First-principles data

## Ti2Ni3Li5O10 (space group No. 2)
r²SCAN+U shifted to the HSE06 gap results
refractive index n (λ → ∞): 2.32
clamped-ion dielectric permittivity ε(∞): 5.36
optical constant n at 589 nm: 3.06
birefringence in the long-wavelength limit: 0.579
refractive-index anisotropy at 589 nm: 1.923
E_onset (direct absorption, α = 1/μm): 2.02 eV

## S5I2O18 (space group No. 15)
r²SCAN+rVV10 results
conduction-band effective mass along c: 0.99 m_e
electron effective mass me* along the b direction: 5.1 m_e
effective mass of electrons normal to the (100) plane: 7.5 m_e

## Zn4Mg8Sr (space group No. 139)
r2SCAN meta-GGA results
number of electrons outside the atoms per formula unit: 0.76

## SrAgCsCl4 (space group No. 11)
r²SCAN+rVV10 shifted to the HSE06 gap results
E_onset (direct absorption, α = 1/μm): 5.09 eV
theoretical onset energy in excess of the band gap Eg: 0.36 eV
E_onset (direct absorption, α = 10/μm): 6.33 eV
direct absorption coefficient at 589 nm: 0.00 per μm
theoretical maximum power conversion efficiency of a 0.5 μm thick solar cell from direct absorption: 0.0 %

## ZrMoSi (space group Pmmn)
r2SCAN meta-GGA results
interband ε2 at 0.5 eV: 65
interband ε2 at 0.75 eV: 42
interband ε2 at 1 eV: 32
interband ε2 at 1.25 eV: 30
interband ε2 at 1.5 eV: 30
interband ε2 at 2 eV: 23

## AgCrZrS4 (space group Imma)
r2SCAN meta-GGA results
electron density-of-states effective mass: 0.57 m_e
conduction band effective density of states Nc at room temperature: 1.1e+19 per cm³
separation between the lowest conduction band and the next one of the same spin: 0.02 eV
effective mass of a hole (m*h): 0.98 m_e
hole DOS effective mass: 1.3 m_e
effective density of states at the valence band edge at room temperature: 3.9e+19 per cm³

## columbite-type V2NiO6
HSE06 hybrid DFT results
magnitude of the largest Ni magnetic moment within atomic spheres: 1.69 μ_B

## Pt8La2Sb (space group No. 38)
r2SCAN meta-GGA results
magnitude of the Sb quadrupole coupling constant: 101 MHz
maximum antimony nuclear quadrupole resonance (NQR) frequency: 28.5 MHz